Crystal, Space group, Case, Method, Remark, "Algebraically smallest eigenvalue of P_ij, the elastic dipole tensor, in the 0 charge state (positive if the crystal expands) [eV]", Middle principal value of the elastic dipole tensor P_ij at q = 0 (positive = expands the crystal) [eV], "Elastic dipole tensor, max. principal value (q = 0, > 0 for expansion) [eV]"
alpha-Al2O3, R-3c, "Ga on Al's site next to interstitial O, in its lowest form at each charge", r²SCAN, not checked against measurements, 13.3, 15.9, 22.4
wurtzite AlN, P63mc, "Ca on Al's site next to O on N's site, in its lowest form at each charge", DD-r²SCAN, not checked against measurements, 9.7, 14.4, 18.7